Task: estimate the DFT (PBE) result for TiSiO4 in C2 (+2% biaxial strain in the (001) plane) (remark: doubtful).
Answer: hole mass (harmonic mean over directions) 1.786 m_e

Q: What does DFT (PBE) give for NaLaTi2O6 in P4/mmm (remark: doubtful)?
A: The hole mass (harmonic mean over directions) is 1.211 m_e.

Task: estimate the DFT (PBE) result for In2GaAl2N5 in Cm (remark: doubtful).
Answer: hole mass (harmonic mean over directions) 0.382 m_e

Q: What does WC give for a sheet of Bi4Te3Se3 (+2.25% biaxial strain in its plane)?
A: The hole mass (harmonic mean over directions) is 2.325 m_e.